Q: What does CCSD(T)//PBE0-D3(BJ) give for the gas-phase reaction WF6(NMe3) → WF6 + NMe3?
A: The BDE_298 is 46.6 kJ mol⁻¹.

Task: estimate the ωB97M(2)//PBE0-D3(BJ) result for the gas-phase reaction ZnH(SiMe3) → ZnH + SiMe3.
Answer: BDE_298 285.4 kJ mol⁻¹

Q: What does ωB97M(2)//PBE0-D3(BJ) give for the gas-phase reaction GaCl2(OH) → GaCl(OH) + Cl (remark: not checked against measurements)?
A: The BDE_298 is 409.7 kJ mol⁻¹.

Task: estimate the r²SCAN-D4//PBE0-D3(BJ) result for the gas-phase reaction Rh(CO)3 → Rh(CO)2 + CO (remark: not checked against measurements).
Answer: BDE_298 154.8 kJ mol⁻¹